Task: estimate the r²SCAN+D4 result for Bi(HSeO3)(SeO3) (space group Cc).
Answer: calculated direct gap E_g^dir 4.26 eV

Q: What does HSE give for NaBeSb (space group P63/mmc)?
A: The calculated direct gap E_g^dir is 2.12 eV, the mass density is 3.69 g/cc and the formation energy with respect to competing phases is -4 meV/atom.
As measured, NaBeSb (P63/mmc) has a density of 3.71 g/cm³ (Ni2In type, directly measured density).